Simulation summary

When ordered Cd$_{0.5}$Zn$_{0.5}$SnO$_3$ (R3, No. 146) is calculated with SCAN, the calculated E$_{gap}$ is 1.76 eV. We ran revPBE on Sr2NbPbO6 (P4/mmm) and found that its calculated E$_{gap}$ is 0.00 eV. We ran PBE+D3(BJ) on a 2D sheet of ordered AlS$_{0.5}$Se$_{0.5}$ and found that its calculated E$_{gap}$ is 2.08 eV. We ran PBE0@PBE on the (010) surface of In2Al2PAs3 (Cm) (6.2 Å film) and found that its calculated E$_{gap}$ is 1.62 eV.